{"formula": "clean monoclinic HfO2(001) slab", "case": "Si atom (bonded to N and 3 C) of intact adsorbed SiMe3(NMe2), coverage 0.95 per nm²", "xc": "HSE06 ΔSCF on r²SCAN+rVV10 geometries", "remark": "its lab check passed, but had no case like this; the surface is metastable, as it has a lower form; a bond of the surface opens", "Si 2p3/2 core-level binding energy (CLBE, from the surface's pre-adsorption vacuum level, aligned to one measured peak) [eV]": 106.58}
{"formula": "bare α-quartz SiO2(0001) closed by siloxane bridges", "case": "etch step (*O)3SiF + HF(g) + HF(g) → (*O)2SiF2 + *OH + HF(g) (HF breaking the Si-O back bond, with a second HF as the proton's relay; once the site has reacted with 1 HF), 1.44 nm² cell", "xc": "transition-state theory on r²SCAN+rVV10", "remark": "this method missed its lab check on barriers; the products lie above the transition state", "decadic logarithm of the barrier-crossing rate constant in s⁻¹ from the adsorbed state at 25 °C": 0.5, "decadic logarithm of the barrier-crossing rate constant in s⁻¹ from the adsorbed state at 250 °C": 5.0, "decadic logarithm of the barrier-crossing rate constant in s⁻¹ from the adsorbed state at 600 °C": 7.3}
{"formula": "reduced-density amorphous InGaZnO4 (ρ = 5.24 g cm⁻³)", "case": "O atom (neighbours Ga at 1.88 Å (which has 4 O), Ga at 1.96 Å (3 O), Zn at 2.02 Å (4 O), Zn at 2.20 Å (4 O); 3.05 Å from the defect) at an O vacancy holding one H (charge 0; as H on metal; the missing O was bonded to 2 Ga and 1 Zn; nearest metals Zn at 1.6 Å, Ga at 1.9 Å, Ga at 2.7 Å, Zn at 2.8 Å and Zn at 3.6 Å)", "xc": "r2SCAN", "remark": "a learned potential made the glass; this form is never the stable one in HSE06", "atomic s spin population ρ_s in the PAW sphere [electrons]": 0.007, "p component of the local spin magnetization in the PAW sphere [electrons]": 0.050}
{"formula": "amorphous Al2O3 on amorphous InGaZnO4", "case": "Zn atom (bonded to 5 O at 1.94 to 2.29 Å; 3.4 Å from the defect's centre; 0.5 Å into the amorphous InGaZnO4 from the interface) at C on O's site with added H (charge +5; 2.7 Å into the amorphous InGaZnO4 from the interface) in a stack", "xc": "HSE06 ΔSCF", "remark": "atoms' shifts narrowly missed their lab check; one small model of the interface; includes a wider rearrangement of the stack; atoms move off their sites", "E_B(Zn 2p, with defect) − E_B(Zn 2p, same atom without defect) [eV]": 2.07}